At the B3LYP level, CdHgSSe (Cm) (remark: doubtful: it includes the strain energy of another functional's geometry) shows a mixing energy relative to Hg2SSe and Cd2SSe in the R3m structure of 6.076 meV atom⁻¹.